Simulation summary

We ran optB88-vdW on rev-vdW-DF2 geometries on an ordered monolayer of the alcohol C4H10O (R-OH → RO* + H*, R = butyl, H* on a surface anion) on anatase-type TiO2 with a clean exposed (101) plane (5.17 molecules per nm², 2 per cell) (remark: not checked against measurements; protons moved, so the layer isn't quite the equation's product) and found that its reaction energy per molecule (from the uncoated surface and the gas, negative if favourable) is -1.37 eV.
We ran optB88-vdW//rev-vdW-DF2 on the reaction CH3CH2C* → CH3CHC* + H* on Si-terminated TaSi2(10-12) (remark: not checked against measurements) and found that its reaction energy (each species adsorbed separately) is 0.13 eV.
When the gas-phase dissociation GaEtCl⁻ → GaCl + C2H5⁻ is calculated with ωB97M-V//ωB97X-D3(BJ) (remark: not checked against measurements), the dissociation energy at 0 K is 2.76 eV.
We ran DD-PBE0 on HSE06 geometries on a defect pair of a vacant zinc site and hafnium on the indium site (Va(Zn)–Hf(In)) in InGaZnO4 (P2/m) (Ga and Zn ordered in rows, charge 0, spin 1/2, on the In site with 6 O at a mean 2.19 Å, about C1 symmetry, nucleus: In with 6 O at 2.11 to 2.24 Å, 4.75 Å from the atom with the most spin) (remark: this charge is never the stable one; the isotropic part lacks core polarization) and found that its isotropic ¹¹⁵In hyperfine coupling a is -8.17 MHz and its axial ¹¹⁵In hyperfine coupling b (A∥ = a + 2b) is 0.46 MHz.
When Sc4Ir7Si6 (Im-3m) (r2SCAN structure) is calculated with r2SCAN, the mean Fermi velocity is 3.51 ×10⁵ m/s.
We ran rev-vdW-DF2 on the band of the skeletal bend at N bonded to two C, Hf and Ru (mixed with the rock of CH3 bonded to N; the higher in wavenumber of 2 such; 2 modes per cell) at the reacting site after the step Hf(NMe2)4 → Hf(NMe2)3* + NMe2* on clean Ru(0001) surface (1.0 nm² cell) (remark: such values missed their lab check in r2SCAN+rVV10; the product may have lower forms) and found that its harmonic wavenumber (intensity-weighted mean) is 504 cm-1.
When the gas-phase reaction Ca(dmap)2 → Ca(dmap) + dmap (dmap: 1-dimethylamino-2-propoxo) is calculated with PBE0-D3(BJ) (remark: not checked against measurements), the bond dissociation enthalpy at 298 K is 430.2 kJ/mol and the reaction entropy at 298 K and 1 bar is 196 J/(mol K).
When silicon on the indium site (Si(In)) in bixbyite In2O3 (Ia-3) (on the 8a site with 6 O neighbours at a mean 2.18 Å) is calculated with DD-RSH-CAM, the distance from the Si atom to its nearest neighbour, O (charge +1) is 1.86 Å and the displacement of the Si atom from the lattice site (charge +1) is 0.00 Å.
When aqueous [Hf(C5H7O2)(OH)(H2O)4]²⁺ (pentagonal bipyramidal, singlet, ligand bound by 2 carbonyl O; ligand, in any protonation state: acetylacetonate) is calculated with B3LYP-D4/C-PCM with no outer waters, the highest harmonic wavenumber is 3903 cm-1.
When the etch step Cl2(g) → Cl (on a further Si) + Cl (on a further Si), with the surface's Si-Si and Si-Si parted (the first reaction of Cl2 near the Si-Si back bond of (*Si)SiCl3; once the site has reacted with 2 HCl) on Si(111) with one H on each top Si atom (1.15 nm² cell) is calculated with transition-state theory on RPBE//r²SCAN+rVV10 (remark: r2SCAN+rVV10 missed its lab check on barriers; another bond may react more easily), the log10 of the rate of crossing the barrier in s⁻¹ (from the gas at 1 Torr, per free site, 25 °C) is -15.7, the log10 of the rate of crossing the barrier in s⁻¹ (from the gas at 1 Torr, per free site, 250 °C) is -7.5 and the log10 of the rate of crossing the barrier in s⁻¹ (from the gas at 1 Torr, per free site, 600 °C) is -3.0.
We ran r²SCAN+rVV10 on monoclinic (P21/c) ZrO2 with La on 6.25% of the cation sites and compensating vacancies on 1.56% of the O sites, with the dopants filling adjacent cation planes in turn, normal to the polar phase's b axis (stress-free, Zr30La2O63 cell) (remark: not checked against measurements) and found that its Hill bulk modulus is 152 GPa and its Hill shear modulus is 86 GPa.
We ran HSE06 on r²SCAN geometries on SiGe (F-43m) with Tl replacing 3.12% of the Ge atoms (7.3×10²⁰ cm⁻³) (ordered alloy, periodic array of neutral dopants, at the undoped r2SCAN lattice, no spin-orbit coupling) (remark: this method missed its lab check) and found that its calculated change in the band gap (undoped host with as many holes in jellium) is -0.006 eV, its optical effective mass (undoped host with as many holes in jellium) is 0.321 m_e and its unscreened plasma energy (undoped host with as many holes in jellium) is 1.77 eV.
We ran HSE06 on r²SCAN+rVV10 geometries on monoclinic (P21/c) Hf0.5Zr0.5O2 with In on 3.12% of the cation sites and Ta on 3.12% of the cation sites (stress-free, one quasi-random Hf15Zr15InTaO64 cell) (remark: not checked against measurements) and found that its energy relative to the polar Pca21 phase is -62.4 meV per formula unit.
We ran r2SCAN on wurtzite Al0.67Sc0.33N with Mg on 8.33% of the cation sites and Si on 8.33% of the cation sites (stress-free, one quasi-random Al24Sc16Si4Mg4N48 cell) and found that its longitudinal sound speed along c at open circuit is 8.62 km/s.
We ran LC-ωPBE-D3(BJ)/SMD//B3LYP-D4 on Si-Si bond scission by HF2⁻(aq) at the SiH2-SiH2 unit of cyclo-SiH2(SiH2)3 (a molecular model of a-Si) (3 further explicit waters, etchant at 1 mol/L, associative path) (remark: this method missed its lab check; the change with temperature is unreliable) and found that its log10 of the Eyring rate per bond in s⁻¹ (80 °C, 1 mol/L of etchant) is 0.9.
We ran RPBE on r²SCAN geometries on a recoiling C atom in SiC (F-43m) (bonded to 4 Si, 184-atom cell at 0 K, kicked along [1 0.08 0.09], 55° from pointing at a bonded neighbour, on a line that passes 0.5 Å from the C atom 4.3 Å ahead, one trajectory after a recoil of 22.6 eV) (remark: not checked against measurements) and found that its potential energy over the perfect crystal's (at the trajectory's highest frame) is 17.80 eV.